{"compound": "Se3Sn", "space_group": "P4/nmm", "method": "DFT (PBEsol)", "mass per unit volume [g/cm3]": 6.116, "⟨dNN⟩ [angstrom]": 2.769, "lattice parameter along the a axis [angstrom]": 3.872, "lattice constant c [angstrom]": 12.88, "Se-site bond length averaged over the 6 nearest neighbours [angstrom]": 2.947}
{"compound": "Co2Fe", "space_group": "I4/mcm", "method": "hybrid DFT (HSE06)", "magnetic moment [μB per atom]": 2.2}